Calculated properties

1. Sr3Au4Zn4 (Immm): DFT (r2SCAN) D(E_F) with spin-orbit interaction 0.48 per eV per atom
2. Zr3TaS8 (R-3m): r2SCAN+rVV10 D(E_F) with spin-orbit interaction 0.33 per eV per atom, cohesive energy per atom with spin-orbit coupling (SOC) 5.77 eV atom⁻¹
3. Ti2Ni2Ir2GaAl (P-4m2): DFT (r2SCAN) D(E_F) with spin-orbit interaction 0.33 per eV per atom
4. Cu2Au3Al2 (Immm): DFT (r2SCAN) D(E_F) with spin-orbit interaction 0.20 per eV per atom
5. Sr2Ir3ZnSn4 (P-4m2): DFT (r2SCAN) D(E_F) with spin-orbit interaction 0.59 per eV per atom
6. Pt2AuSn6 (P-31m): DFT (r2SCAN) D(E_F) with spin-orbit interaction 0.41 per eV per atom
7. La2MnPd3Sb4 (P-4m2): DFT (r2SCAN) D(E_F) with spin-orbit interaction 0.29 per eV per atom
8. MgIrAl (P-62m): DFT (r2SCAN) D(E_F) with spin-orbit interaction 0.29 per eV per atom, cohesive energy per atom with spin-orbit coupling (SOC) 4.48 eV atom⁻¹
9. Y2Rh4SnGe3 (P-4m2): DFT (r2SCAN) D(E_F) with spin-orbit interaction 0.50 per eV per atom
10. Fe3RuPt12 (P4/mmm): DFT (r2SCAN) D(E_F) with spin-orbit interaction 0.77 per eV per atom, cohesive energy per atom with spin-orbit coupling (SOC) 5.31 eV atom⁻¹
11. Mg2Pd9Te (P4/mmm): DFT (r2SCAN) D(E_F) with spin-orbit interaction 0.84 per eV per atom
12. Pa2NiC2 (I4/mmm): DFT (r2SCAN) D(E_F) with spin-orbit interaction 0.50 per eV per atom
13. ZrTa2Al (P4mm): DFT (r2SCAN) D(E_F) with spin-orbit interaction 0.72 per eV per atom, cohesive energy per atom with spin-orbit coupling (SOC) 6.23 eV atom⁻¹
14. Ta2Rh5Ga (Pbam): DFT (r2SCAN) D(E_F) with spin-orbit interaction 0.13 per eV per atom
15. Eu3TaO6 (R-3): DFT (r2SCAN) D(E_F) with spin-orbit interaction 1.35 per eV per atom
16. SrAg2IrBr8 (P2/m): r2SCAN+rVV10 D(E_F) with spin-orbit interaction 0.63 per eV per atom
17. PuNiP (P63/mmc): DFT (r2SCAN) D(E_F) with spin-orbit interaction 1.59 per eV per atom
18. NiOTe (P4/nmm): DFT (r2SCAN) D(E_F) with spin-orbit interaction 0.26 per eV per atom
19. yttrium platinum antimonide (Pnma): DFT (r2SCAN) D(E_F) with spin-orbit interaction 0.22 per eV per atom
20. Pt2TiGa (Pmmn): DFT (r2SCAN) D(E_F) with spin-orbit interaction 0.61 per eV per atom
21. LaAg3Au (I4mm): DFT (r2SCAN) D(E_F) with spin-orbit interaction 0.41 per eV per atom
22. La2MgIr2 (Immm): DFT (r2SCAN) D(E_F) with spin-orbit interaction 0.62 per eV per atom, cohesive energy per atom with spin-orbit coupling (SOC) 5.10 eV atom⁻¹
23. NiIr (R-3m): DFT (r2SCAN) D(E_F) with spin-orbit interaction 1.22 per eV per atom, cohesive energy per atom with spin-orbit coupling (SOC) 5.47 eV atom⁻¹
24. La2Pt4SnGe3 (P-4m2): DFT (r2SCAN) D(E_F) with spin-orbit interaction 0.58 per eV per atom